First-principles data

Formula  Space group  System  Theory  Remark  Result
TaN  P-6m2  cleavage through a sheet of Cr on Ta sites in the (10-10) plane, WC-type structure, 2.95 Cr per nm² or 1 per 4 primitive cells of the plane, neutral cell, cut between atomic planes 1.70 Å apart, with N outermost on one side and Ta on the other  DFT-r2SCAN  not checked against measurements; r2SCAN probably overstates the clean faces' magnetism  change in rigid work of separation per Cr atom relative to the pure crystal -2.40 eV; maximum traction under rigid separation 50.7 GPa; peak traction change Δσ_max/σ_max,0 relative to the pure crystal -19.4 %
amorphous In2O3 capped with amorphous HfO2  -  Hf atom (bonded to 5 O at 2.01 to 2.19 Å and 1 F at 2.11 Å; bonded to the added F; 5.7 Å into the amorphous HfO2 from the other interface) at an O vacancy with added F (charge +1; 5.5 Å into the amorphous HfO2 from the interface) in a stack  PBEsol ΔSCF on HSE06 geometries  atoms' shifts narrowly missed their lab check; one small model of the interface; the frozen core made Hf's shifts 21% too large in test molecules  Hf 4f chemical shift from the average binding energy in the bulk-like region of the amorphous HfO2 in the absence of the defect 0.44 eV; Hf 4f binding energy shift due to initial-state effects, relative to the line averaged over the interior of the amorphous HfO2 before the defect is introduced 0.42 eV; ΔBE(Hf 4f), final-state component, w.r.t. avg. BE inside defect-free a-HfO2 0.02 eV
HfSiO4  I41/amd  Bi on Hf's site, charge 0, spin 1/2, about D2d symmetry, nucleus: Bi with 8 O at 2.21 to 2.35 Å, part of the defect and with the most spin  DFT-HSE06  the isotropic part lacks core polarization  ²⁰⁹Bi hyperfine tensor eigenvalue smallest in magnitude 35526 MHz; ²⁰⁹Bi hyperfine coupling, principal component of middle absolute value 35526 MHz; ²⁰⁹Bi hyperfine coupling, principal component largest in absolute value 35550 MHz
pristine copper (111) substrate  -  Ni atom (bonded to 4 C, and to 3 Cu of the surface) of intact adsorbed Ni(CO)4, adsorbed at an areal density of 1.14/nm²  RPBE ΔSCF on r2SCAN+rVV10 geometries  not checked against measurements; less sure for a transition metal in a compound  Ni 2p3/2 BE shift from Ni with 4 bonded C neighbors in Ni(CO)4 vapor (WF of the adsorbate-free surface added) -2.79 eV
amorphous In-Ga-O with In:Ga = 1:2  -  O atom (bonded to 3 Ga; to 1 In and 3 Ga without the defect; 3.83 Å from the defect) at interstitial H (charge -1; as a hydroxyl; nearest metals Ga at 2.5 Å, In at 2.7 Å, Ga at 3.1 Å, In at 3.2 Å and Ga at 3.2 Å)  HSE06 on r2SCAN geometries  such values missed their lab check; a learned potential made the glass; the structure isn't a minimum in HSE06; metals trap two of the electrons, and in HSE06 such forms are almost never as stable as charge +1; includes a lasting rearrangement of the glass  oxygen-17 quadrupolar coupling C_Q 3.89 MHz
atomic F adsorbed on Ru/Si-terminated CsCl-type RuSi(110) precovered with 14.4 Si per nm²  -  0.97 nm² cell  r2SCAN+rVV10//rev-vdW-DF2  the same calculation in rev-vdW-DF2 missed its lab check on clean surfaces; the surface itself rearranges  Ead (negative = bound) -5.12 eV; adsorption energy relative to that on the clean surface (positive = destabilized) -0.61 eV
zircon-type ZrSiO4  -  nearest-neighbor Vac_O–H_i pair, charge 0, spin 1/2, about Cs symmetry, nucleus: H with 1 Si at 1.47 Å and 1 Zr at 2.36 Å, part of the defect, 2.81 Å from the atom with the most spin  r2SCAN on HSE06 geometries  this charge is never the stable one  ¹H Fermi contact coupling -7.08 MHz; ¹H anisotropic hyperfine constant b (A∥ = a + 2b) 11.4 MHz; atomic spin population (Voronoi partitioning) 0.140 electrons
Ti (titanium)  P63/mmc  migration of the He interstitial  RPBE on rescaled r2SCAN geometries  not checked against measurements  classical (001) in-plane migration barrier (no ZPE) 0.30 eV; ZPE-corrected (001) in-plane migration barrier (ZPE from r2SCAN) 0.24 eV